- reaction chd* → cyclo[CH2CHCHCHCHCH]* + H* on Ru(0001) precovered with 11.8 H per nm², 1.02 nm² cell, chd: 1,3-cyclohexadiene: optB88-vdW//rev-vdW-DF2 (remark: the same calculation in rev-vdW-DF2 missed its lab check on clean surfaces' barriers) energy barrier for the surface reaction from the adsorbed initial state 0.37 eV, transition-state energy relative to that on the clean surface, both referenced to the gas phase 0.95 eV
- elementary step Mo(NH$_3$)(PF$_3$)$_4$* → Mo(NH$_2$)(PF$_3$)$_4$* + H* on β-Mo$_2$N(001) (Mo/N termination): r²SCAN+rVV10//rev-vdW-DF2 (remark: the same calculation in rev-vdW-DF2 missed its lab check) energy barrier for the surface reaction from the adsorbed initial state 0.64 eV
- elementary step H$_2$O* → OH* + H* on Ir(211) precovered with 1.6 cyclopentadienyl groups per nm², 1.82 nm² cell: RPBE//rev-vdW-DF2 energy barrier for the surface reaction from the adsorbed initial state 0.56 eV, activation barrier for the back reaction starting from separately adsorbed products 1.21 eV
- bond-breaking step H$_2$O$_2$* → OOH* + H* on chlorine-precovered rhodium (111), 6.0 Cl nm⁻², 1.01 nm² cell: r²SCAN+rVV10//rev-vdW-DF2 (remark: the same calculation in rev-vdW-DF2 missed its lab check on clean surfaces' barriers; an adsorbed state may be short-lived; the slab's lower magnetic state isn't used) energy barrier for the surface reaction from the adsorbed initial state 0.80 eV, activation barrier for the back reaction starting from separately adsorbed products 0.41 eV
- decomposition of SiH$_2$I$_2$* to SiH$_2$I* + I* over Co/Si-terminated CoSi(100) in the presence of coadsorbed CO (3.4 nm⁻²), 1.17 nm² cell: RPBE//rev-vdW-DF2 (remark: an adsorbed state may be short-lived) energy barrier for the surface reaction from the adsorbed initial state 0.40 eV
- reaction Ni(tmeda)* → Ni* + tmeda* on Al-terminated Ni2Al3(10-11), tmeda: tetramethylethylenediamine: optB88-vdW//rev-vdW-DF2 (remark: the same calculation in rev-vdW-DF2 missed its lab check; the surface itself rearranges) energy barrier for the surface reaction from the adsorbed initial state 1.35 eV
- reaction Ni(CH2CHCH2)(Cp)* → Ni(cyclo[CCHCHCHCH])(CH2CHCH2)* + H* on Ni/Si-terminated NiSi(111) precovered with 1.7 CH2CHCH2 per nm², 1.16 nm² cell: rev-vdW-DF2 (remark: this method missed its lab check on clean surfaces' barriers; the barrier may be far too high, as the path may not begin at the reactant's lowest pose) energy barrier for the surface reaction from the adsorbed initial state 0.95 eV, apparent activation energy relative to the gas-phase reactant -0.91 eV
- bond-breaking step that turns adsorbed SiHF$_3$ into adsorbed SiHF$_2$ plus fluorine adatom on Co/Si-terminated CoSi$_2$(110): rev-vdW-DF2 (remark: this method missed its lab check; it probably has a faster way to split) energy barrier for the surface reaction from the adsorbed initial state 0.94 eV, apparent activation energy relative to the gas-phase reactant 0.72 eV
- elementary step Al(CH$_3$)$_2$Cl* → Al(CH$_3$)$_2$* + Cl* on the Al termination of Al$_3$Ti(110) at 15.0 nm⁻² F precoverage, 1.4 nm² cell: RPBE//rev-vdW-DF2 (remark: the surface itself rearranges; the layer rearranges into a higher form than its reference, and a lower one may exist; the layer has a lower arrangement that the search missed; may include a further rebuilding of the surface; only an estimate, as no saddle converged) energy barrier for the surface reaction from the adsorbed initial state 0.09 eV
- elementary step Hf(NH$_2$)(HF)F$_3$* → Hf(NH$_2$)F$_3$* + HF* on HfN(100) with mixed Hf/N termination: r²SCAN+rVV10//rev-vdW-DF2 (remark: the same calculation in rev-vdW-DF2 missed its lab check; freeing the products takes more than this barrier; a reactant or product has no intact minimum) energy barrier for the surface reaction from the adsorbed initial state 0.34 eV
- H abstraction from adsorbed AlH2Cp, giving adsorbed AlHCp and adsorbed H, on Al/Rh-terminated RhAl(110): r²SCAN+rVV10//rev-vdW-DF2 (remark: the same calculation in rev-vdW-DF2 missed its lab check; an adsorbate's ring lies on the surface, and has nearly left its metal) energy barrier for the surface reaction from the adsorbed initial state 0.05 eV
- the reaction Ti(CH3)Cl3* → Ti(CH3)Cl2* + Cl* on Si-terminated C54-TiSi2(111) precovered with 8.8 Si per nm², 1.36 nm² cell: r²SCAN+rVV10//rev-vdW-DF2 (remark: the same calculation in rev-vdW-DF2 missed its lab check on clean surfaces' barriers) energy barrier for the surface reaction from the adsorbed initial state 0.38 eV, apparent activation energy relative to the gas-phase reactant -0.11 eV, transition-state energy relative to that on the clean surface, both referenced to the gas phase 0.17 eV
- reaction AlH3(N(CH3)3)* → AlH2(N(CH3)3)* + H* on Mo(110) precovered with 2.9 (CH3)3CN per nm², 1.75 nm² cell: RPBE//rev-vdW-DF2 (remark: it may split as it lands) energy barrier for the surface reaction from the adsorbed initial state 0.18 eV
- reaction Ni(CH2CHCH)(Cp)* → Ni(Cp)* + CH2CHCH* on Al-terminated NiAl(100): rev-vdW-DF2 (remark: this method missed its lab check; an earlier saddle may be higher) energy barrier for the surface reaction from the adsorbed initial state 0.23 eV
- the reaction Si2H6* → 2 SiH3* on Si-terminated NbSi2(10-12) precovered with 13.7 Si per nm², 1.53 nm² cell: optB88-vdW//rev-vdW-DF2 (remark: the same calculation in rev-vdW-DF2 missed its lab check on clean surfaces' barriers; the layer has a lower arrangement that the search missed) energy barrier for the surface reaction from the adsorbed initial state 1.05 eV, activation barrier for the back reaction starting from separately adsorbed products 2.12 eV, apparent activation energy relative to the gas-phase reactant 0.51 eV
- surface reaction Si$_3$H$_8$* → SiH$_3$SiH$_2$SiH$_2$* + H* on silicon-terminated Mo$_3$Si(110) precovered with 3.7 PF$_3$/nm², 1.35 nm² cell: optB88-vdW//rev-vdW-DF2 (remark: the same calculation in rev-vdW-DF2 missed its lab check on clean surfaces' barriers; the layer rearranges into a higher form than its reference, and a lower one may exist) energy barrier for the surface reaction from the adsorbed initial state 0.12 eV, activation barrier for the back reaction starting from separately adsorbed products 0.25 eV, apparent activation energy relative to the gas-phase reactant -1.19 eV, transition-state energy relative to that on the clean surface, both referenced to the gas phase 0.60 eV